Simulation summary

1. amorphous InGaZnO₄ with 6.9 OH groups/nm², C atom (in CH3Ga; bonded to 3 H and Ga) of the adsorbed product of the step O-H* + O-GaMe2* → (O)2GaMe* + CH4 (earlier: GaMe3 binds at O-H and loses Me as CH4), adsorbed at an areal density of 0.86/nm²: HSE06 ΔSCF on r2SCAN+rVV10 geometries (remark: its lab check passed, but had no case like this; one small patch, and a learned potential made the glass; the surface is metastable, as it has a lower form; the product may have lower forms) core-level C 1s binding energy (from the vacuum level of the adsorbate-free surface, calibrated to one measured line) 289.18 eV
2. SiO₂(101) (α-cristobalite, single SiOH: 4.9 nm⁻²), C atom (in C10H18HfNO; bonded to H, O and 2 C) of the adsorbed product of the step O-Hf(C5H5)(NMe2)2* + iPrOH → O-Hf(C5H5)(NMe2)(OiPr)* + HNMe2 (earlier: HfCp(NMe2)3 binds at O-H and loses NMe2 as HNMe2), adsorbed at an areal density of 0.61/nm²: HSE06 ΔSCF on r2SCAN+rVV10 geometries (remark: not checked against measurements; the product may have lower forms) core-level C 1s binding-energy shift (relative to C bonded to H, O and 2 C in gaseous iPrOH) -0.36 eV